First-principles data

Compound, System, Functional, Remark, Result
"AlN (wurtzite), Ca content 16.7% and Zr content 16.7% of cation sites", "(0001) growth plane, +3% biaxial strain, disorder represented by a single quasi-random Al32Ca8Zr8N48 supercell", r2SCAN+rVV10, the same calculation in HSE06 missed its lab check, calculated Eg (counting any defect levels) 1.8 eV
B-doped wurtzite Ga0.75Sc0.25N with B on 16.7% of cation sites, "0 GPa, one Ga28Sc12B8N48 quasirandom supercell, lowest of the unconstrained ferroelectric switching paths found, 48 formula units", HSE06 on r2SCAN+rVV10 geometries, -, calculated Eg (at the transition state) 3.5 eV